With DFT-r2SCAN, we obtain for YScC (#10) a shortest Sc–neighbor distance in the first coordination shell of 2.282 Å and a longest Sc–X distance (X = first-shell neighbor) of 2.319 Å. With DFT-r2SCAN, we obtain for ScAg3As2O8 (#12) a shortest Sc–neighbor distance in the first coordination shell of 2.101 Å and a longest Sc–X distance (X = first-shell neighbor) of 2.112 Å.